Calculated properties

HSE06 on r2SCAN geometries gives MgZnO2 (Pmc21) with Ga on 6.25% of the Mg sites (1.3×10²¹ cm⁻³) (ordered alloy, periodic array of neutral dopants, at the undoped r2SCAN lattice, no spin-orbit coupling) (remark: this method missed its lab check) an optical effective mass along a (undoped host with as many electrons in rigid bands) of 0.480 m_e, an optical effective mass along b (undoped host with as many electrons in rigid bands) of 0.496 m_e and an optical effective mass along c (undoped host with as many electrons in rigid bands) of 0.488 m_e.